First-principles data

1. monoclinic HfSnGe<sub>4</sub>Si<sub>2</sub>O<sub>16</sub> in C2/m, no. 12, shear strain of +4.5% between the [001] and [010] directions: DFT (PBEsol) hole mass (harmonic mean over directions) 1.495 m_e, energy relative to the unstrained cell 7.727 meV/atom, shear stress 5.642 GPa
2. B2 CoFe in Pm-3m, no. 221: DFT (PBEsol) (remark: doubtful) mean Fermi velocity 3.701 10⁵ m/s